DFT results

formula  system  theory  remark  result
C_O defect near the interface between amorphous HfO2 and the amorphous In3GaZn2O8 beneath it  2.5 Å into the amorphous In3GaZn2O8 from interface 1  TASK  one site in one model; the glass itself may hold the carrier; includes a wider rearrangement of the stack; its depth differs with its charge; the same calculation in HSE06 missed its lab check  (+6/+4) charge transition level above the a-In3GaZn2O8 VBM 1.60 eV; (+4/+2) charge transition level above the a-In3GaZn2O8 VBM 2.00 eV; (+2/-2) charge transition level above the a-In3GaZn2O8 VBM 1.90 eV
Zn_Al defect near the interface between amorphous Al2O3 and the amorphous In3GaZn2O8 beneath it  0.3 Å into the amorphous In3GaZn2O8 from interface 1, at a site bonded to 5 O  TASK  one site in one model; a metastable level in HSE06; the glass itself may hold the carrier; the same calculation in HSE06 missed its lab check  (0/-1) charge transition level above the a-In3GaZn2O8 VBM 0.06 eV